compound  space group  case  functional  remark  result
CsRbInBiI6  R3  -  r2SCAN0  -  atomic volume 49.1 Å³/atom
BaV2F6  P-31m  (11-20) slab, 8.3-Å-thick slab  PBEsol+DMFT  not the ground state  maximum PM-phase persistent d-shell moment 2.969 Bohr magnetons; largest equal-time local magnetic moment of any d shell 3.004 Bohr magnetons
In2SnMoO8  Cmmm  point defect Sn_In^{0}, 24 atoms per supercell, pure elements as reference  r²SCAN  doubtful: a missing or small moment may come from starting with too little spin, or none  formation energy E_f -0.25 eV
barium iron niobate (Ba2FeNbO6)  P4/mmm  point defect v_Fe^{0}, 40 atoms/cell  PBEsol+DMFT  not the ground state  maximum PM-phase persistent d-shell moment 4.002 Bohr magnetons; largest equal-time local magnetic moment of any d shell 4.122 Bohr magnetons